First-principles data

[r2SCAN+rVV10] Nd3SbTe3 [P213]: density = 7.27 g/cm³, energy above competing phases = 20 meV/atom
[r2SCAN] Sc2Ru3Si [R-3m]: density = 7.39 g/cm³, cohesive energy = 5.88 eV/atom, states at Fermi level = 0.71 per eV per atom
[r2SCAN] AgSbO3 [Pn-3]: density = 6.65 g/cm³, energy above competing phases = 51 meV/atom
[r2SCAN+rVV10] Ca9Sb2Te6 [#148]: density = 3.90 g/cm³, cohesive energy = 4.02 eV/atom
[r2SCAN+rVV10] aluminum phosphide (AlP) [#129]: density = 2.31 g/cm³, energy above competing phases = 355 meV/atom, cohesive energy = 4.02 eV/atom; vs measured: AlP (F-43m): cohesive energy = 4.26 eV per atom; AlP (cubic, F-43m): density = 2.4 g/cm³ (300 K)
[r2SCAN] Pt4Cu3Hg2 [Cmmm]: density = 16.43 g/cm³, energy above competing phases = 89 meV/atom, cohesive energy = 3.99 eV/atom, states at Fermi level = 0.48 per eV per atom
[r2SCAN] CaBe2N2 [P4/mbm]: density = 2.66 g/cm³, energy above competing phases = 43 meV/atom, cohesive energy = 5.08 eV/atom
[r2SCAN+D4] β-aluminum telluride: density = 4.31 g/cm³, energy above competing phases = -22 meV/atom; vs measured: Al2Te3 (hexagonal, P63mc): density = 4.5 g/cm³
[r2SCAN] Ni6Ge2B [#189]: density = 8.82 g/cm³, energy above competing phases = -5 meV/atom, cohesive energy = 4.91 eV/atom, states at Fermi level = 0.48 per eV per atom
[r2SCAN+rVV10] Zr15Ag2Hg2Sb (zirconium silver mercury antimonide) [#84]: density = 8.19 g/cm³, energy above competing phases = 28 meV/atom, cohesive energy = 5.23 eV/atom, states at Fermi level = 0.54 per eV per atom
[r2SCAN] Na3CdSbO5 [#2]: density = 5.17 g/cm³, energy above competing phases = 0 meV/atom, cohesive energy = 3.84 eV/atom
[r2SCAN] Nd15Bi2O4(AsO4)15 [#1]: density = 6.08 g/cm³, energy above competing phases = 28 meV/atom
[r2SCAN] CuTa23N12 [Pm], no spin: density = 15.30 g/cm³, cohesive energy = 7.75 eV/atom, states at Fermi level = 0.33 per eV per atom
[r2SCAN] U-Mn-Pt compound UMnPt6 [#123]: density = 18.52 g/cm³, energy above competing phases = 8 meV/atom, cohesive energy = 6.04 eV/atom, states at Fermi level = 0.86 per eV per atom
[r2SCAN] AlHfTaN4 (aluminum hafnium tantalum nitride) [#91]: density = 8.90 g/cm³, cohesive energy = 6.75 eV/atom
[r2SCAN] Mg4Al6OS12 [#217]: density = 2.11 g/cm³, energy above competing phases = 204 meV/atom, cohesive energy = 4.27 eV/atom
[r2SCAN] Ba8Ac2In5SbO20 [#47]: density = 6.95 g/cm³, energy above competing phases = 35 meV/atom, cohesive energy = 5.15 eV/atom
[r2SCAN] CsSrMnCrN4 [Pbcm]: density = 4.75 g/cm³, energy above competing phases = 44 meV/atom, cohesive energy = 4.23 eV/atom, states at Fermi level = 0.15 per eV per atom
[r2SCAN] MgIrB (magnesium iridium boride) [#180]: density = 9.99 g/cm³, energy above competing phases = -1 meV/atom, cohesive energy = 5.50 eV/atom, states at Fermi level = 0.24 per eV per atom
[r2SCAN] AlSi4C4N [#156]: density = 3.23 g/cm³, energy above competing phases = 26 meV/atom, cohesive energy = 6.29 eV/atom
[r2SCAN] Nb-Co-Pt compound Nb10Co2Pt3 [#58]: density = 11.01 g/cm³, cohesive energy = 6.40 eV/atom, states at Fermi level = 0.82 per eV per atom
[r2SCAN+U] lutetium stannate (Lu2Sn2O7) [#227]: density = 8.50 g/cm³, energy above competing phases = -18 meV/atom
[r2SCAN] In2Ti4N5 (indium titanium nitride) [#164]: density = 5.96 g/cm³, cohesive energy = 5.70 eV/atom, states at Fermi level = 0.279 per eV per atom
[r2SCAN] Mn-Ag-In compound MnAg5In2 [#25]: density = 9.42 g/cm³, energy above competing phases = 9 meV/atom, cohesive energy = 2.84 eV/atom, states at Fermi level = 0.28 per eV per atom
[r2SCAN] ordered InAs0.6P0.4 [#36]: density = 5.23 g/cm³, energy above competing phases = 9 meV/atom, cohesive energy = 3.11 eV/atom
[r2SCAN] zinc indium selenide (ZnIn2Se4) [#227]: density = 5.82 g/cm³, energy above competing phases = 43 meV/atom, cohesive energy = 3.05 eV/atom; vs measured: ZnIn2Se4 (defect chalcopyrite, I-4): density = 5.44 g/cm³
[r2SCAN] Ag2Au7Al3O6 (silver gold aluminum oxide) [#12]: density = 12.36 g/cm³, energy above competing phases = 44 meV/atom, cohesive energy = 4.59 eV/atom, states at Fermi level = 0.15 per eV per atom
[r2SCAN] CuMo2SbO8 [#15]: density = 5.73 g/cm³, energy above competing phases = 4 meV/atom, cohesive energy = 5.13 eV/atom
[r2SCAN] Co9Ga8Sb2 (cobalt gallium antimonide) [#2]: density = 9.03 g/cm³, energy above competing phases = 121 meV/atom, cohesive energy = 3.76 eV/atom, states at Fermi level = 0.30 per eV per atom
[r2SCAN] Ga2SiO5 [#58]: density = 4.42 g/cm³, energy above competing phases = 19 meV/atom, cohesive energy = 5.49 eV/atom
[r2SCAN+rVV10] Nb-Ni-Pd compound NbNi2Pd [#139]: density = 10.07 g/cm³, energy above competing phases = 66 meV/atom, cohesive energy = 5.53 eV/atom, states at Fermi level = 0.38 per eV per atom
[r2SCAN] Ni-Ir-Pt-Au compound NiIr3Pt3Au3 [#166]: density = 19.72 g/cm³, energy above competing phases = 194 meV/atom, cohesive energy = 5.18 eV/atom, states at Fermi level = 0.82 per eV per atom